According to r2SCAN+rVV10, the reaction GeH2(g) + Cl* → GeH2Cl* (insertion in a surface bond) at a surface Si atom on Cl-covered Si(110) (surface supercell of 1.25 nm²) (remark: includes the strain of a crowded layer) has a Ge-Si bond length of the newly formed bond in the product of 2.39 Å and a Ge-Cl bond length of the newly formed bond in the product of 2.18 Å.